{"compound": "ScPdNiGa", "space_group": "F-43m, No. 216", "system": "Ti replacing Sc, site fraction 1/8", "method": "DFT-HSE06", "density of states N(E) averaged over approximately EF ± 0.4 eV [states/eV per atom]": 0.436}
{"compound": "YNi2B2C", "space_group": "I4/mmm", "system": "neutral C vacancy, 30-atom cell", "method": "DFT-PBEsol", "density of states N(E) averaged over approximately EF ± 0.4 eV [states/eV per atom]": 0.421}
{"compound": "NiHg₄", "space_group": "Im-3m, No. 229", "system": "neutral Ni monovacancy, 25-atom supercell", "method": "HISS", "density of states N(E) averaged over approximately EF ± 0.4 eV [states/eV per atom]": 0.292}
{"compound": "SnGe₄", "space_group": "C2/m, No. 12", "system": "neutral Ge monovacancy (site 3 of 4), 30-atom supercell", "method": "DFT-PBEsol", "remark": "doubtful: it relaxed to a cell whose proportions differ from the given one's by over 8%", "density of states N(E) averaged over approximately EF ± 0.4 eV [states/eV per atom]": 0.256}
{"compound": "Ge3C", "space_group": "Imm2", "method": "DFT (LDA)", "density of states N(E) averaged over approximately EF ± 0.4 eV [states/eV per atom]": 0.121, "ΔH_mix from the P63/mmc end members Ge and C [meV per atom]": 426.9}
{"compound": "MnFe₅Co₆", "space_group": "Immm, No. 71", "system": "neutral Fe monovacancy (site 2 of 3), 24-atom supercell", "method": "HSEsol", "density of states N(E) averaged over approximately EF ± 0.4 eV [states/eV per atom]": 0.233, "near-EF spin polarization [%]": 0.85, "M_tot per cell [Bohr magnetons]": 55.95, "maximum local spin moment [Bohr magnetons]": 3.679}
{"compound": "Co₂NiAl", "space_group": "P4/mmm, No. 123", "system": "neutral Co-on-Ni antisite defect, 32-atom supercell", "method": "DFT-PBEsol", "density of states N(E) averaged over approximately EF ± 0.4 eV [states/eV per atom]": 1.210, "near-EF spin polarization [%]": -62.40, "M_tot per cell [Bohr magnetons]": 23.5, "maximum local spin moment [Bohr magnetons]": 1.357}
{"compound": "Hf₃Zr₃Ti₂N₈", "space_group": "Cm, No. 8", "system": "neutral N monovacancy (next to 4 Hf, 1 Ti and 1 Zr), 48-atom supercell", "method": "rev-vdW-DF2", "density of states N(E) averaged over approximately EF ± 0.4 eV [states/eV per atom]": 0.381}
{"compound": "NbW₃Se₆Te₂", "space_group": "Pm, No. 6", "method": "DFT-HSE06", "density of states N(E) averaged over approximately EF ± 0.4 eV [states/eV per atom]": 0.199}
{"compound": "Cr₃CN", "space_group": "Cmcm, No. 63", "system": "P replacing N, site fraction 1/6", "method": "SOGGA", "density of states N(E) averaged over approximately EF ± 0.4 eV [states/eV per atom]": 0.870}
{"compound": "Co4GaAl3", "space_group": "Pmmm", "system": "Ge substituting for Al (site 2 of 2), 1 in 12", "method": "DFT-PBEsol", "density of states N(E) averaged over approximately EF ± 0.4 eV [states/eV per atom]": 0.591}
{"compound": "In₇N₆As", "space_group": "P1, No. 1", "system": "neutral In monovacancy (site 5 of 7), 28-atom supercell", "method": "r2SCAN+D4", "density of states N(E) averaged over approximately EF ± 0.4 eV [states/eV per atom]": 0.244}
{"compound": "Au₇ZnIn₂Sb₂", "space_group": "Fmmm, No. 69", "method": "DFT-r2SCAN", "density of states N(E) averaged over approximately EF ± 0.4 eV [states/eV per atom]": 0.345}
{"compound": "Sr3PdP4", "space_group": "Immm", "system": "Ba substituting for Sr (8-fold site), 1 in 12", "method": "BEEF-vdW", "density of states N(E) averaged over approximately EF ± 0.4 eV [states/eV per atom]": 0.292}
{"compound": "ScRh₂Ni", "space_group": "P4/mmm, No. 123", "system": "Pt replacing Ni, site fraction 1/8", "method": "DFT-HSE06", "density of states N(E) averaged over approximately EF ± 0.4 eV [states/eV per atom]": 0.682}
{"compound": "Pd12Sn3Bi", "space_group": "P4/mmm", "system": "neutral Sn-on-Pd antisite (site 4 of 5), 32-atom cell", "method": "r2SCAN+D3(BJ)-ATM", "density of states N(E) averaged over approximately EF ± 0.4 eV [states/eV per atom]": 0.444}
{"compound": "Hf₃ZrW₂Si₆C₁₂", "space_group": "P31m, No. 157", "method": "DFT-r2SCAN", "density of states N(E) averaged over approximately EF ± 0.4 eV [states/eV per atom]": 0.231, "energy relative to the composition-weighted average of HfZrSi₂C₄ and HfWSi₂C₄ in their P3m1 forms [meV per atom]": -9.646}
{"compound": "Pd₆Au₅In", "space_group": "Immm, No. 71", "system": "neutral Pd monovacancy (next to 7 Au, 1 In and 4 Pd), 36-atom supercell", "method": "DFT-PBEsol", "density of states N(E) averaged over approximately EF ± 0.4 eV [states/eV per atom]": 0.551}
{"compound": "Sc₄Ga₃Ge", "space_group": "Pmm2, No. 25", "system": "neutral Sc monovacancy (next to 5 Ga and 2 Ge), 32-atom supercell", "method": "DFT-PBEsol", "density of states N(E) averaged over approximately EF ± 0.4 eV [states/eV per atom]": 0.744}
{"compound": "Ru₄NiGe₅", "space_group": "C2/m, No. 12", "method": "HSE12", "density of states N(E) averaged over approximately EF ± 0.4 eV [states/eV per atom]": 0.383}
{"compound": "ZrPtIn", "space_group": "F-43m, No. 216", "system": "neutral Pt-on-In antisite defect, 24-atom supercell", "method": "DFT-HSE06", "density of states N(E) averaged over approximately EF ± 0.4 eV [states/eV per atom]": 0.942}
{"compound": "LaSc3Al8", "space_group": "P3m1", "system": "neutral Sc vacancy (next to 12 Al, 1 La and 3 Sc), 36-atom cell", "method": "r2SCAN+D3(BJ)-ATM", "density of states N(E) averaged over approximately EF ± 0.4 eV [states/eV per atom]": 0.537}
{"compound": "SrMg₂PtSi", "space_group": "I4mm, No. 107", "system": "Ag replacing Pt, site fraction 1/5", "method": "DFT-HSE06", "density of states N(E) averaged over approximately EF ± 0.4 eV [states/eV per atom]": 0.315}
{"compound": "Sr₃BiO₆", "space_group": "R-3, No. 148", "system": "neutral Sr-on-Bi antisite defect (site 2 of 2), 40-atom supercell", "method": "r2SCAN+rVV10+SOC", "density of states N(E) averaged over approximately EF ± 0.4 eV [states/eV per atom]": 1.140}